According to vdW-DF-C09, CSn3 (P3m1) has an electronic density of states near the Fermi level (within about 0.2 eV) of 0.532 states/eV per atom and an average band velocity magnitude at E_F of 5.961 10⁵ m/s.
At the r²SCAN level, InN4Sc3 (C2/m) (under biaxial strain of +2.25% in the (001) plane, other dimensions fixed) shows a m_e* of 0.51 m_e.